{"formula": "LiPN2", "sg": "I-42d", "xc": "r2SCAN", "largest longitudinal e [C/m²]": 0.52, "largest longitudinal d [pC/N]": 2.3, "largest shear d [pC/N]": 9.5, "size of hydrostatic d [pC/N]": 0.0, "largest longitudinal g [mV m/N]": 28.5, "largest thickness coupling k2 [%]": 0.9}
{"formula": "Ag2WSe4", "sg": "I-42m", "xc": "r²SCAN+rVV10 and r²SCAN", "largest longitudinal e [C/m²]": 0.05, "largest longitudinal d [pC/N]": 1.7, "largest shear d [pC/N]": 4.4, "size of hydrostatic d [pC/N]": 0.0, "largest longitudinal g [mV m/N]": 26.6, "largest thickness coupling k2 [%]": 0.1}
{"formula": "Sr₂LaF₇", "sg": "P3m1", "xc": "r2SCAN", "largest longitudinal e [C/m²]": 0.70, "largest longitudinal d [pC/N]": 12.5, "largest shear d [pC/N]": 24.6, "size of hydrostatic d [pC/N]": 3.9, "largest longitudinal g [mV m/N]": 111, "largest thickness coupling k2 [%]": 3.7}
{"formula": "La₃AuSiS₇", "sg": "P6₃", "xc": "r2SCAN", "largest longitudinal e [C/m²]": 0.36, "largest longitudinal d [pC/N]": 6.8, "largest shear d [pC/N]": 10.3, "size of hydrostatic d [pC/N]": 2.3, "largest longitudinal g [mV m/N]": 46.8, "largest thickness coupling k2 [%]": 0.8}
{"formula": "MgZn₂Te₃", "sg": "Cc", "xc": "r²SCAN+rVV10 and r²SCAN", "largest longitudinal e [C/m²]": 0.03, "largest longitudinal d [pC/N]": 0.6, "largest shear d [pC/N]": 0.9, "size of hydrostatic d [pC/N]": 0.1, "largest longitudinal g [mV m/N]": 6.9, "largest thickness coupling k2 [%]": 0.0}
{"formula": "ordered ZnSe₀.₅S₀.₅", "sg": "P4̄m2", "xc": "r2SCAN", "largest longitudinal e [C/m²]": 0.07, "largest longitudinal d [pC/N]": 0.7, "largest shear d [pC/N]": 1.3, "size of hydrostatic d [pC/N]": 0.0, "largest longitudinal g [mV m/N]": 9.4, "largest thickness coupling k2 [%]": 0.0}
{"formula": "RbHSeO4", "sg": "P1", "xc": "r2SCAN", "largest longitudinal e [C/m²]": 0.19, "largest longitudinal d [pC/N]": 7.7, "largest shear d [pC/N]": 14.0, "size of hydrostatic d [pC/N]": 4.2, "largest longitudinal g [mV m/N]": 137, "largest thickness coupling k2 [%]": 1.8}
{"formula": "LiFeSe4O10", "sg": "Pnc2", "xc": "r²SCAN+U and HSE06", "largest longitudinal e [C/m²]": 0.10, "largest longitudinal d [pC/N]": 1.1, "largest shear d [pC/N]": 2.0, "size of hydrostatic d [pC/N]": 2.6, "largest longitudinal g [mV m/N]": 10.9, "largest thickness coupling k2 [%]": 0.1}
{"formula": "C₅H₁₁KO₈S", "sg": "P2₁", "xc": "r²SCAN+rVV10 and r²SCAN", "largest longitudinal e [C/m²]": 0.19, "largest clamped film e31f [C/m²]": 0.31}
{"formula": "ZrRhSb", "sg": "F-43m", "xc": "r2SCAN", "largest longitudinal e [C/m²]": 0.37, "largest longitudinal d [pC/N]": 2.6, "largest shear d [pC/N]": 4.4, "size of hydrostatic d [pC/N]": 0.0, "largest longitudinal g [mV m/N]": 13.3, "largest thickness coupling k2 [%]": 0.3}
{"formula": "SrMoF₇", "sg": "P2₁", "xc": "r²SCAN+U and HSE06", "largest longitudinal e [C/m²]": 0.12, "largest longitudinal d [pC/N]": 2.0, "largest shear d [pC/N]": 5.0, "size of hydrostatic d [pC/N]": 0.1, "largest longitudinal g [mV m/N]": 23.2, "largest thickness coupling k2 [%]": 0.2}
{"formula": "K₆CoSe₄", "sg": "P6₃mc", "xc": "r²SCAN+rVV10 and HSE06", "largest longitudinal e [C/m²]": 0.41, "largest longitudinal d [pC/N]": 26.5, "largest shear d [pC/N]": 29.0, "size of hydrostatic d [pC/N]": 6.0, "largest longitudinal g [mV m/N]": 355, "largest thickness coupling k2 [%]": 9.0}
{"formula": "YTiSbO₆", "sg": "P312", "xc": "r2SCAN", "largest longitudinal e [C/m²]": 0.03, "largest longitudinal d [pC/N]": 0.9, "largest shear d [pC/N]": 5.1, "size of hydrostatic d [pC/N]": 0.0, "largest longitudinal g [mV m/N]": 4.8, "largest thickness coupling k2 [%]": 0.0}
{"formula": "Li₄Al₃Ge₃O₁₂I sodalite", "xc": "r2SCAN", "largest longitudinal e [C/m²]": 0.19, "largest longitudinal d [pC/N]": 2.4, "largest shear d [pC/N]": 4.2, "size of hydrostatic d [pC/N]": 0.0, "largest longitudinal g [mV m/N]": 49.6, "largest thickness coupling k2 [%]": 0.7}
{"formula": "half-Heusler TaCoSn", "sg": "F4̄3m", "xc": "r2SCAN", "largest longitudinal e [C/m²]": 1.40, "largest longitudinal d [pC/N]": 8.4, "largest shear d [pC/N]": 14.5, "size of hydrostatic d [pC/N]": 0.0, "largest longitudinal g [mV m/N]": 30.1, "largest thickness coupling k2 [%]": 2.5}
{"formula": "Zr7O11N2", "sg": "P1", "xc": "r2SCAN", "largest longitudinal e [C/m²]": 1.51, "largest longitudinal d [pC/N]": 9.5, "largest shear d [pC/N]": 17.9, "size of hydrostatic d [pC/N]": 5.1, "largest longitudinal g [mV m/N]": 33.1, "largest thickness coupling k2 [%]": 2.6}
{"formula": "RbVP₂S₇", "sg": "C2", "xc": "r²SCAN+rVV10 and HSE06", "largest longitudinal e [C/m²]": 0.34, "largest longitudinal d [pC/N]": 8.1, "largest shear d [pC/N]": 19.9, "size of hydrostatic d [pC/N]": 1.7, "largest longitudinal g [mV m/N]": 72.5, "largest thickness coupling k2 [%]": 1.4}
{"formula": "MgCr₂O₆", "sg": "Amm2", "xc": "r²SCAN+U and HSE06", "largest longitudinal e [C/m²]": 0.31, "largest longitudinal d [pC/N]": 5.9, "largest shear d [pC/N]": 12.3, "size of hydrostatic d [pC/N]": 2.5, "largest longitudinal g [mV m/N]": 141, "largest thickness coupling k2 [%]": 3.0}
{"formula": "FeRhTeO₆", "sg": "P4₂nm", "xc": "r²SCAN+U and HSE06", "largest longitudinal e [C/m²]": 0.51, "largest longitudinal d [pC/N]": 2.1, "largest shear d [pC/N]": 3.5, "size of hydrostatic d [pC/N]": 0.8, "largest longitudinal g [mV m/N]": 18.8, "largest thickness coupling k2 [%]": 0.5}
{"formula": "PbO (lead(II) oxide)", "sg": "Pmn2₁", "xc": "r²SCAN+rVV10 and r²SCAN", "largest longitudinal e [C/m²]": 4.78, "size of hydrostatic d [pC/N]": 72.8, "largest longitudinal g [mV m/N]": 162, "largest thickness coupling k2 [%]": 56.7, "largest shear thickness coupling k2 [%]": 86.2}
{"formula": "ordered Cd₀.₁₂₅Zn₀.₈₇₅Se", "sg": "F4̄3m", "xc": "r2SCAN", "largest longitudinal e [C/m²]": 0.03, "largest longitudinal d [pC/N]": 0.4, "largest shear d [pC/N]": 0.7, "size of hydrostatic d [pC/N]": 0.0, "largest longitudinal g [mV m/N]": 4.6, "largest thickness coupling k2 [%]": 0.0}
{"formula": "åkermanite-type Ba₂CoGe₂O₇", "xc": "r²SCAN+U and HSE06", "largest longitudinal e [C/m²]": 0.10, "largest longitudinal d [pC/N]": 1.5, "largest shear d [pC/N]": 4.4, "size of hydrostatic d [pC/N]": 0.0, "largest longitudinal g [mV m/N]": 19.2, "largest thickness coupling k2 [%]": 0.1}
{"formula": "In2GeS", "sg": "I-42d", "xc": "r²SCAN+rVV10 and r²SCAN", "largest longitudinal e [C/m²]": 0.17, "largest longitudinal d [pC/N]": 2.7, "largest shear d [pC/N]": 5.6, "size of hydrostatic d [pC/N]": 0.0, "largest longitudinal g [mV m/N]": 18.0, "largest thickness coupling k2 [%]": 0.2}
{"formula": "ordered Mg₀.₅Zn₀.₅Se₀.₅S₀.₅", "sg": "P3m1", "xc": "r2SCAN", "largest longitudinal e [C/m²]": 0.31, "largest longitudinal d [pC/N]": 7.1, "largest shear d [pC/N]": 13.2, "size of hydrostatic d [pC/N]": 0.0, "largest longitudinal g [mV m/N]": 94.8, "largest thickness coupling k2 [%]": 1.5}